First-principles data

Ga3AlP3Sb in Amm2, No. 38 | PBEsol | longitudinal wave speed cL in a polycrystal: 5.610 km/s | aggregate shear-wave velocity VS: 3.220 km/s | elastic Debye temperature θD: 379.2 K
MgCd3B8 in P6/mmm, No. 191 | BEEF-vdW | calculated band gap Eg: 0.0 eV